Simulation summary

Within rev-vdW-DF2, the reaction Rh(cyclo[CCH2CH2CHCHCH2CH2CH])(acac)* → Rh(acac)* + cyclo[CCH2CH2CHCHCH2CH2CH]* on Rh(100) (acac: acetylacetonate) (remark: a much lower path may exist; DFT didn't follow the whole path) is found to have a Rh-C distance in the transition state (breaking bond) of 2.47 Å, a magnitude of the transition state's imaginary frequency (rigid slab) of 109 cm-1, a net Bader charge on the adsorbate in the transition state of -0.71 e and a zero-point correction to the forward barrier of -0.13 eV.
a substrate-free Hf0.5Zr0.5O2 film 6 cation layers thick, cut parallel to the (101) plane of the tetragonal P42/nmc crystal (indexed on a 3.6 × 3.6 × 5.2 Å cell, Hf and Zr in alternate planes, with 2 H2O taken up on each face, doped with 1 Ge for Hf per 45 Å² cell, dopants in the outermost cation layer at the face with the higher vacuum level before doping) was studied in r²SCAN+rVV10 (remark: not checked against measurements), where its mean effective coordination number of Ge equals 4.0, its mean bond length of Ge equals 1.792 Å, its mean Bader charge of Ge equals 2.46 e and its mean change in the bond vectors far from the dopants equals 0.01 Å.
V2AlC [P63/mmc] (MAX-phase structure, in tension along [0001], other stresses relaxed) was studied in r2SCAN, where its strain energy (at 15% tensile strain) equals 202.2 meV/atom, its strain energy (at 17.5% tensile strain) equals 261.1 meV/atom, its strain energy (at 20% tensile strain) equals 322.0 meV/atom, its strain energy (at 22.5% tensile strain) equals 382.8 meV/atom and its strain energy (at 25% tensile strain) equals 441.8 meV/atom.
an O vacancy with added NH near the interface of amorphous Al2O3 on β-Ga2O3(-201) (1.1 Å into the amorphous Al2O3 from interface 1) was studied in HSE06 (remark: one site in one model; a lower structure may be missing; not checked against measurements), where its passivation reaction energy (negative if exothermic) exchanging atoms with N2 molecules and H2 molecules (Fermi level at mid-gap of β-Ga2O3) equals -0.69 eV and its passivation reaction energy (negative if exothermic) from NH3, releasing H2 (Fermi level at mid-gap of β-Ga2O3) equals 0.42 eV.
A Ga atom (bonded to 5 O; 3.28 Å from the defect) at an O vacancy holding one H (charge -1; as H on metal; the missing O was bonded to 1 In, 2 Ga and 1 Zn; nearest metals Ga at 1.7 Å, Zn at 2.1 Å, In at 2.3 Å, Ga at 2.6 Å and Ga at 3.4 Å) in amorphous multicomponent oxide with In, Ga and Zn cations in a mole ratio of 1:4:1 was studied in HSE06 on r²SCAN geometries (remark: such values missed their lab check; a learned potential made the glass; metals trap two of the electrons, and in HSE06 such forms are almost never as stable as charge +1; includes a lasting rearrangement of the glass), where its quadrupole coupling C_Q of ⁷¹Ga equals 16.8 MHz.
Within LAK on r²SCAN geometries, AlAs (F-43m) with Ge on 6.25% of the As sites (1.4×10²¹ cm⁻³) (periodic array of neutral dopants, at the undoped r2SCAN lattice, no spin-orbit coupling) (remark: not checked against measurements) is found to have a spectral weight kept by the unfolded band (at the Fermi surface) of 60 %, a share of the band on Ge (at the Fermi surface) of 22 % and a share of the band on the replaced atom before doping (at the Fermi surface) of 5.1 %.
Within transition-state theory on r²SCAN+rVV10, the reaction Ge-Se + HF → Ge-F + H-Se of one molecule with one Ge-Se bond in GeSe2 in the amorphous state (at one 2.38 Å bond picked as typical, with the attacked Ge bonded to 4 Se, and the leaving Se to 2 Ge at an angle of 80° to the bond) (remark: not checked against measurements; a learned potential made the glass; no tunnelling or back reaction) is found to have a log10 of the prefactor in s⁻¹ (including the zero-point term, 900 °C) of 12.6.
The reaction In* + 3 F* + 2 NMe3(g) → In vacancy + InF3(NMe3)2(g) at a top In atom (originally bonded to 3 O and 3 F) on fluorinated bixbyite In2O3(111), with 3.4 F per nm² (1.78 nm² cell) was studied in HSE06-D3(BJ)//r²SCAN+rVV10 (remark: not checked against measurements), where its overall reaction energy per atom removed equals 3.25 eV.
Within DD-PBE0 on HSE06 geometries, vanadium substituting for Si in beta-trisilicon tetranitride (charge 0, spin 1/2, about Cs symmetry, nucleus: N with 2 Si at 1.71 to 1.72 Å and 1 V at 1.84 Å, 1.84 Å from the atom with the most spin, mean of 3 alike) is found to have an isotropic ¹⁴N hyperfine coupling a of -6.44 MHz, an axial ¹⁴N hyperfine coupling b (A∥ = a + 2b) of -1.32 MHz, a quadrupole coupling eQVzz/h of ¹⁴N of 0.85 MHz and a net spin on the atom (in its Voronoi cell) of -0.012 electrons.
Sn substituting for Si neighboring S substituting for O in alpha-quartz silicon dioxide (net spin 1 μB at charge +1 and 0 μB at charge 0) was studied in HISS, where its mass-weighted displacement ΔQ between the charge states (+1/0) equals 4.56 amu^½ Å and its largest displacement of an atom between the charge states (+1/0) equals 0.32 Å.
Within PBEsol ΔSCF on HSE06 geometries, a Si atom (bonded to 4 N at 1.70 to 1.80 Å; 1.8 Å from the defect's centre; 2.6 Å into the amorphous Si3N4 from the interface at the Ga face (0001) of GaN) at an N dangling bond (backed by two Si) (charge -1; 3.2 Å into the amorphous Si3N4 from the interface at the Ga face (0001) of GaN) in a stack of GaN capped with Si3N4 on its polar surfaces (remark: atoms' shifts narrowly missed their lab check; one small model of the interface; the defect has rebonded away from its first site; the frozen core made Si's shifts 12% too large in test molecules) is found to have a core-level Si 2p binding-energy shift (relative to the mean line inside the amorphous Si3N4 without the defect) of -0.62 eV, an initial-state part of the Si 2p shift (relative to the mean line inside the amorphous Si3N4 without the defect) of -0.59 eV and a final-state (screening) part of the Si 2p shift (relative to the mean line inside the amorphous Si3N4 without the defect) of -0.03 eV.
Within rev-vdW-DF2, an ordered monolayer of the alcohol C10H5F17O (R-OH → RO* + ½ H2, R = 1H,1H,2H,2H-perfluorodecyl) on clean Ir(111) (2.62 molecules per nm², 1 per cell) (remark: not checked against measurements) is found to have a work function of the uncoated surface of 5.79 eV.
an O vacancy near the interface of Al2O3 on As-terminated In0.5Ga0.5As(001) (1.3 Å into the amorphous Al2O3 from interface 2, the lower As-terminated (001) face of In0.5Ga0.5As against Al2O3, at a site bonded to 3 Al) was studied in TASK (remark: one site in one model; one charge is only metastable; includes a wider rearrangement of the stack; not converged with the cell's size; a lower structure may be missing; the same calculation in HSE06 missed its lab check), where its transition level above valence band of In0.5Ga0.5As (+2/+1) equals 0.95 eV.
Mn substituting for Al in wurtzite aluminium nitride (charge 0, spin 2, about C3v symmetry, nucleus: Al with 4 N at 1.89 to 1.92 Å, 4.93 Å from the atom with the most spin) was studied in PBEsol on HSE06 geometries, where its quadrupole coupling eQVzz/h of ²⁷Al equals 2.76 MHz and its net spin on the atom (in its Voronoi cell) equals 0.000 electrons.
Within DD-r²SCAN, F substituting for O neighboring B substituting for Si in hafnium orthosilicate (HfSiO4) [I4_1/amd] (in its lowest form at each charge) (remark: the supercell may bias an open shell's anisotropy; not checked against measurements) is found to have a lowest principal value of the elastic dipole (positive if it expands the crystal) (charge +1, Fermi level at the valence band top) of -7.5 eV, a middle principal value of the elastic dipole (positive if it expands the crystal) (charge +1, Fermi level at the valence band top) of -6.3 eV and a highest principal value of the elastic dipole (positive if it expands the crystal) (charge +1, Fermi level at the valence band top) of 4.1 eV.
gaseous WOF4(OMe2) (name: (dimethyl ether)tetrafluorooxotungsten) was studied in G0W0@ωB97X-D3(BJ)//ωB97X-D3(BJ) (remark: not checked against measurements), where its binding energy of occupied level 13 (counted from the highest, with levels of like energy grouped) equals 17.2 eV, its binding energy of occupied level 14 (counted from the highest, with levels of like energy grouped) equals 17.5 eV, its binding energy of occupied level 15 (counted from the highest, with levels of like energy grouped) equals 17.7 eV, its binding energy of occupied level 16 (counted from the highest, with levels of like energy grouped) equals 17.8 eV, its binding energy of occupied level 17 (counted from the highest, with levels of like energy grouped) equals 17.9 eV and its binding energy of occupied level 18 (counted from the highest, with levels of like energy grouped) equals 18.3 eV.
Within HSE06 (partly with r²SCAN force constants) + T-matrix and Boltzmann transport, K on In's site in zinc-blende InP [F-43m] (charge -2, K relaxed off the site, no free-carrier scattering, 1e20 defects/cm³) (remark: the same calculation in r2SCAN missed its lab check on dopants that give free carriers; the defect's scattering is probably a little low) is found to have a mean phonon-defect scattering rate (0.5 THz) of 0.24 ns⁻¹, a mean phonon-defect scattering rate (1 THz) of 6.4 ns⁻¹, a mean phonon-defect scattering rate (1.5 THz) of 130 ns⁻¹, a mean phonon-defect scattering rate (2 THz) of 80 ns⁻¹ and a mean phonon-defect scattering rate (3 THz) of 60 ns⁻¹.
one Sc atom on suspended single-layer 1H-WSe2 with a vacancy cluster of one W plus three nearest-neighbour Se atoms, cut from the top face (where it lands from above) was studied in r²SCAN+rVV10 (remark: this method missed its lab check), where its height above the sheet's mid-plane equals 0.48 Å.
Within RPBE//rev-vdW-DF2, the decomposition of surface-bound CH3CH2I to surface-bound CH3CHI and H on Mo(110) with 5.3 coadsorbed I atoms per nm² (1.12 nm² cell) (remark: not checked against measurements; the layer rearranges into a higher form than its reference, and a lower one may exist) is found to have a reaction energy (each species adsorbed separately) of 1.01 eV.
Within r2SCAN, N substituting for C neighboring Mg substituting for Si in 4H-carborundum (in its lowest form at each charge) (remark: not checked against measurements) is found to have a lowest principal value of the elastic dipole (positive if it expands the crystal) (charge 0) of 1.0 eV, a middle principal value of the elastic dipole (positive if it expands the crystal) (charge 0) of 6.1 eV and a highest principal value of the elastic dipole (positive if it expands the crystal) (charge 0) of 10.6 eV.
Within rev-vdW-DF2, subsurface interstitial O under the Si/Ti-terminated C54-TiSi2(131) surface (axes a < b < c, the most weakly bound atom of an adsorbed layer of 5.4 O atoms/nm² (4 per cell), with the others left on the surface, most stable site 2.15 to 4.3 Å deep) is found to have a largest displacement of a host atom (in the cell, from all its O atoms together) of 0.35 Å and a strain energy of the host lattice (in the cell, from all its O atoms together) of 1.75 eV.
Within r2SCAN, Ni substituting for Ga at the Ga-core 60° perfect dislocation in gallium(III) phosphide (GaP) [F-43m] (Burgers vector 1/2⟨110⟩, line along ⟨110⟩, glide plane (111), core structure: glide set, with a 5/7 ring and a single period, one defect per 15.4 Å of line) is found to have a distance from Ni to its nearest atom (at the core, charge 0) of 2.25 Å, a Löwdin charge of Ni (at the core, charge 0) of 0.69 e, a Hirshfeld moment of Ni (at the core, charge 0) of 0.68 μB, a distance of its best site from the core's centre (charge 0) of 0.9 Å and an excess Voronoi volume of its best site in the clean core (charge 0) of 18.7 %.
Within DD-PBE0 on HSE06 geometries, Al substituting for Zr neighboring Al substituting for Zr in hafnium zirconate (HfZrO4) [Pc] (polar orthorhombic phase, Hf and Zr in alternate (001) planes, charge -1, spin 1/2, about C1 symmetry, nucleus: Zr with 7 O at 2.04 to 2.32 Å, 3.55 Å from the atom with the most spin) (remark: this charge is never the stable one; the isotropic part is numerically unsure by about 3 MHz; the isotropic part lacks core polarization) is found to have an isotropic ⁹¹Zr hyperfine coupling a of 4.24 MHz.
Se on As's site next to a vacancy of Ga in zinc-blende GaAs [F-43m] (charge -1, spin 1/2, about Cs symmetry, nucleus: As with 4 Ga at 2.45 to 2.47 Å, 4.15 Å from the atom with the most spin, mean of 2 alike) was studied in DD-PBE0 on HSE06 geometries (remark: probably depends on the cell's size; rough, as it's sensitive to the k-mesh), where its quadrupole coupling eQVzz/h of ⁷⁵As equals -5.56 MHz.